First-principles data

Within r2SCAN, ZrTi2Co (P4/mmm) is found to have a plasma frequency of 4.18 eV, a Fermi-surface rms average of v_F of 3.54 ×10⁵ m/s, a ρ_0 × λ of 10.4 ×10⁻¹⁶ Ω m², a smallest principal plasma frequency of 3.63 eV, a highest plasma frequency ω_p in any direction of 4.43 eV and a best-axis ρλ of 9.55 ×10⁻¹⁶ Ω m².
Within r2SCAN, AgAlYZn (No. 216) is found to have a partial DOS of Y 4d states at E_F per eV and Y atom of 0.48, a partial DOS of Ag 4d states at E_F per eV and Ag atom of 0.036, a partial DOS of Zn 3d states at E_F per eV and Zn atom of 0.007 and a partial DOS of Al 3p states at E_F per eV and Al atom of 0.23.
Ag₃Cd₄CsF₁₂ (No. 204) was studied in r2SCAN, where its r2SCAN-calculated gap in the absence of spin-orbit effects equals 1.61 eV.
ThCoBi (F-43m) was studied in r2SCAN shifted to the HSE06 gap, where its direct absorption coefficient at 589 nm equals 72 per μm and its ideal PCE at 0.5 μm absorber thickness (direct transitions only) equals 16.2 %.
F₃Mn (No. 14) was studied in HSE06, where its calculated E_g^dir equals 2.79 eV.
Within r2SCAN+U+rVV10, Cl₆MnRbTi (No. 15) is found to have a principal component of the electric field gradient at the rubidium site of -2.82 ×10²¹ V/m², a Rb quadrupolar asymmetry parameter η_Q of 0.16, a magnitude of the Rb quadrupole coupling constant of 9.09 MHz, a highest nuclear quadrupole resonance frequency of rubidium of 4.56 MHz, a principal component of the electric field gradient at the manganese site of 0.49 ×10²¹ V/m² and a Mn quadrupolar asymmetry parameter η_Q of 0.64.
Cl₇TeV₃ (No. 156) was studied in r2SCAN+U+rVV10, where its in-plane (ab) hole effective mass equals 36 m_0.
Within r2SCAN, F₉Na₂PbRb₃ (No. 164) is found to have a distance between the nearest lead and fluorine atoms of 2.07 Å, a distance between the nearest sodium and fluorine atoms of 2.18 Å and a distance between the nearest rubidium and fluorine atoms of 2.73 Å.
MgO₂Sr (No. 62) was studied in r2SCAN, where its number of 2p electrons per oxygen atom in filled states equals 5.5 and its DOS-weighted average of E − E_VBM over occupied O 2p states equals -1.22 eV.
pyrite-type As₂Pd was studied in r2SCAN, where its elastic tensor component C11 equals 254 GPa, its elastic tensor component C12 equals 56.9 GPa and its elastic tensor component C44 equals 49.3 GPa.
Sn₃Sr₂Zn (No. 25) was studied in r2SCAN, where its principal component of the electric field gradient at the zinc site equals 3.64 ×10²¹ V/m², its Zn quadrupolar asymmetry parameter η_Q equals 0.73, its magnitude of the Zn quadrupole coupling constant equals 10.7 MHz and its highest nuclear quadrupole resonance frequency of zinc equals 2.97 MHz.
Within r2SCAN, Al₃C₃Mo₂Sc₄ (No. 15) is found to have a calculated bandgap energy of 0.00 eV.
AgGa₂Yb (No. 62) was studied in r2SCAN, where its avg. Bader vol. (Yb) equals 16.4 Å3, its avg. Bader vol. (Ag) equals 21.7 Å3 and its avg. Bader vol. (Ga) equals 19.3 Å3.
Within r2SCAN, Au₂MnZn₈ (No. 71) is found to have a resistivity–mean free path product along the worst axis of 18.0 ×10⁻¹⁶ Ω m² and a spin polarization of the current of 41 %.
CuNbNiRh (No. 119) was studied in r2SCAN, where its plasma frequency equals 4.67 eV, its Fermi-surface rms average of v_F equals 4.85 ×10⁵ m/s, its ρ_0 × λ equals 11.2 ×10⁻¹⁶ Ω m², its smallest principal plasma frequency equals 4.27 eV, its highest plasma frequency ω_p in any direction equals 5.38 eV and its best-axis ρλ equals 8.58 ×10⁻¹⁶ Ω m².
I₃LiPu (No. 11) was studied in r2SCAN+rVV10, where its size of the spin moment per plutonium atom with spin-orbit interaction included equals 5.22 μB and its total spin moment (SOC included) equals 5.86 μB per formula unit.